First-principles data

GGA-PBEsol run on MoFe2B4(001) surface (space group No. 71), t_film = 6.3 Å finished: γ_surf = 2.77 J m-2
LDA run on InGaZnO4 (space group R3m), (11-20) surface, 8.4 Å film (remark: doubtful: it includes the strain energy of another functional's geometry) finished: γ_surf = 1.42 J m-2
LDA run on AuAl(010) surface (space group No. 11), t_film = 3.5 Å (remark: doubtful: it includes the strain energy of another functional's geometry) finished: γ_surf = 1.08 J m-2
optB86b-vdW run on IrO2 (space group P42/mnm), (100) surface, 9.0 Å film (remark: doubtful: it includes the strain energy of another functional's geometry) finished: γ_surf = 2.42 J m-2
LDA run on FeCo2Ni3(100) surface (space group No. 12), t_film = 8.0 Å (remark: doubtful: it includes the strain energy of another functional's geometry) finished: γ_surf = 2.62 J m-2
optB88-vdW run on CsSc3Au2Te6(110) surface (space group No. 12), t_film = 8.0 Å (remark: doubtful: it includes the strain energy of another functional's geometry) finished: γ_surf = 0.44 J m-2
r²SCAN run on TiTaC(110) surface (space group No. 74), t_film = 6.5 Å (remark: doubtful: it includes the strain energy of another functional's geometry) finished: γ_surf = 2.21 J m-2
PBE+D3 run on GaAlP2 (space group Pmc21), (110) surface, 10.0 Å film (remark: doubtful: it includes the strain energy of another functional's geometry) finished: γ_surf = 0.95 J m-2
vdW-DF-C09 run on RbInS2 (space group I-42d), (110) surface, 7.8 Å film (remark: doubtful: it includes the strain energy of another functional's geometry) finished: γ_surf = 0.49 J m-2
PET-MAD-S 1.6 (machine-learned potential) run on ordered In0.5Al0.5N(11-20) surface (space group No. 156), t_film = 8.3 Å finished: γ_surf = 1.55 J m-2
PET-OMAD-S (machine-learned potential) run on thortveitite-type indium germanate(110) surface, t_film = 16.0 Å finished: γ_surf = 0.97 J m-2
GGA-PBEsol run on ordered Hf0.5Zr0.5N(010) surface (space group No. 12), t_film = 8.0 Å finished: γ_surf = 3.03 J m-2
rigid-ion Morse (force field) run on ZrGeO4 (space group I41/a), (001) surface, 7.9 Å film finished: γ_surf = 1.45 J m-2
GGA-PBE run on Ta3N5 (tantalum(V) nitride) (space group No. 63), (001) slab, t_film = 15.5 Å finished: γ_surf = 1.63 J m-2
LDA run on ScInO3(0001) surface (space group No. 148), t_film = 9.6 Å (remark: doubtful: it includes the strain energy of another functional's geometry) finished: γ_surf = 1.35 J m-2
GGA-PBE run on face-centered cubic cobalt(001) surface, t_film = 12.3 Å finished: γ_surf = 2.52 J m-2 [experimental value: Co (Fm-3m): mean surface energy = 2.282 J/m² (high temperature, near melting point)]
SevenNet-l3i5 (machine-learned potential) run on CaFe2PAs(100) surface (space group No. 107), t_film = 5.8 Å finished: γ_surf = 1.26 J m-2
PBE+D3 run on InGa5P6(010) surface (space group No. 8), t_film = 17.5 Å (remark: doubtful: it includes the strain energy of another functional's geometry) finished: γ_surf = 0.94 J m-2
PET-MAD-S 1.6 (machine-learned potential) run on MoRuN2(100) surface (space group No. 58), t_film = 7.4 Å finished: γ_surf = 1.30 J m-2
SevenNet-0 (machine-learned potential) run on delta-Pd2Al3(0001) surface (space group No. 164), t_film = 20.9 Å finished: γ_surf = 1.23 J m-2
LAK run on rock-salt lead telluride(001) surface (space group No. 225), t_film = 9.7 Å (remark: doubtful: it includes the strain energy of another functional's geometry) finished: γ_surf = 0.20 J m-2
GGA-PBE run on β-copper(I) chloride(10-10) surface, t_film = 13.2 Å (remark: doubtful: the cells may differ in a second way, such as a distortion that only some of them made, so their differences needn't come from the stated change) finished: γ_surf = -0.12 J m-2
LDA run on Ta2CN (space group P3m1), (11-20) surface, 9.7 Å film (remark: doubtful: it includes the strain energy of another functional's geometry) finished: γ_surf = 2.03 J m-2
SCAN run on fluorite-type SrCl2 (space group Fm-3m), (110) surface, 17.1 Å film (remark: doubtful: it includes the strain energy of another functional's geometry) finished: γ_surf = 0.34 J m-2